Simulation summary

Q: What does transition-state theory on HSE06-D3(BJ)//r2SCAN+rVV10 give for the reaction Ru(PhEt)(Et-chd) → Ru(PhEt)* + Et-chd (Ru(PhEt)(Et-chd) = (1-ethyl-1,4-cyclohexadiene)(ethylbenzene)ruthenium) on amorphous Si3N4 with 4.3 NH2 and 4.3 NH per nm² (1.16 nm² cell, gas at 10 Pa) (remark: r2SCAN+rVV10 missed its lab check on sticking probabilities; a lower path may exist; an approximate top, which may be no true saddle; crowded by its periodic images; its edge-sharing tetrahedra may be unusually reactive; one patch of a glass that a learned potential made; the slab has a lower form)?
A: The base-10 logarithm of the per-site net rate in s⁻¹ at 150 °C, assuming no competing reactions is -10.8, the base-10 logarithm of the per-site net rate in s⁻¹ at 250 °C, assuming no competing reactions is -8.1, the base-10 logarithm of the per-site net rate in s⁻¹ at 350 °C, assuming no competing reactions is -6.5 and the base-10 logarithm of the per-site net rate in s⁻¹ at 450 °C, assuming no competing reactions is -5.4.

Q: What does transition-state theory on rev-vdW-DF2//r2SCAN+rVV10 give for the reaction [C4H12NSi]* + Ru(tmm)(CO)3 → [C4H12NSi]Ru(tmm)(CO)2* + CO (Ru(tmm)(CO)3 = tricarbonyl(trimethylenemethane)ruthenium) at a full inhibitor layer of bis(dimethylamino)dimethylsilane (bound by SiMe2(NMe2)2 + H* → SiC4H12N* + C2H7N; 1.7 per nm²), less one molecule per cell, on OH-terminated amorphous HfO₂ (6.7 OH nm⁻²) (at a gas pressure of 10 Pa, in a 1.19 nm² simulation cell) (remark: not checked against measurements; an unconfirmed saddle; one patch of a glass that a learned potential made; with estimated vibrations)?
A: The base-10 logarithm of the per-site net rate in s⁻¹ at 150 °C, assuming no competing reactions is -20.8, the base-10 logarithm of the per-site net rate in s⁻¹ at 250 °C, assuming no competing reactions is -16.8 and the base-10 logarithm of the per-site net rate in s⁻¹ at 350 °C, assuming no competing reactions is -14.1.

Q: What does transition-state theory on optB88-vdW//r2SCAN+rVV10 give for the reaction MoO2Cl2 → MoO2Cl* + Cl* at a full inhibitor layer of acetic acid (bound by AcOH + OH* → C2H3O2* + H2O; 5.7 per nm²) on wurtzite CoO(0001) with 5.7 bridging OH per nm² (a model of cobalt's native oxide) (1.40 nm² cell, gas at 10 Pa) (remark: not checked against measurements; from a constrained structure, not a true saddle; its electronic state is in doubt; other bonds change too; the product can fall back, so it assumes a further step that takes 1 s; this method nearly closes the oxide's gap; with estimated vibrations)?
A: The base-10 logarithm of the per-site net rate in s⁻¹ at 250 °C, assuming no competing reactions is -18.1, the base-10 logarithm of the per-site net rate in s⁻¹ at 400 °C, assuming no competing reactions is -16.9 and the base-10 logarithm of the per-site net rate in s⁻¹ at 550 °C, assuming no competing reactions is -16.2.

Q: What does transition-state theory on optB88-vdW//r2SCAN+rVV10 give for the reaction MoOCl4 → MoOCl3* + Cl* at a full inhibitor layer of 3-hexyne (bound by hexyne → C6H9* + ½ H2; 3.4 per nm²) on pristine W(110) (at a gas pressure of 10 Pa, in a 1.48 nm² simulation cell) (remark: not checked against measurements; a product has no bond to the surface, and might desorb; each molecule is taken to wait as the bound ion; its electronic state is in doubt; the adsorbed precursor is ionized, so this holds only at about one per cell; the product can fall back, so it assumes a further step that takes 1 s; with estimated vibrations)?
A: The base-10 logarithm of the per-site net rate in s⁻¹ at 250 °C, assuming no competing reactions is -3.7, the base-10 logarithm of the per-site net rate in s⁻¹ at 400 °C, assuming no competing reactions is -4.4 and the base-10 logarithm of the per-site net rate in s⁻¹ at 550 °C, assuming no competing reactions is -6.1.